DFT results

Formula	Case	Method	Mean q_B(La) [e]	Mean q_B(Hf) [e]	Mean q_B(O) [e]
polar orthorhombic (Pca21) HfO2 with La on 12.5% of the cation sites and compensating vacancies on 3.12% of the O sites	clamped to the polar phase's (001) plane at -2% biaxial strain, in its own lowest orientation, one quasi-random Hf28La4O62 cell	r2SCAN+rVV10	2.15	2.71	-1.36